Calculated properties

formula & symmetry & case & method & conduction band minimum below the vacuum level [eV] \\
\hline
Hf2N2S & P-3m1, No. 164 & (01-11)-oriented surface, top layer N, then Hf, from the bulk band edges & r2SCAN & 4.0 \\
ordered Cd0.875Zn0.125Te & F-43m, No. 216 & (110)-oriented surface, top layer Cd3ZnTe4, then Te, from the bulk band edges & r2SCAN+rVV10 & 4.3 \\
YF3 & P-3c1, No. 165 & (10-10)-oriented surface, top layer F, then YF, F and F, from the bulk band edges & r2SCAN & -0.1 \\
InCrO4F & C2/m, No. 12 & (11-1)-oriented surface, top layer O (out of CrO), then Cr (out of CrO) and 2 O, from the bulk band edges & r2SCAN & 6.5 \\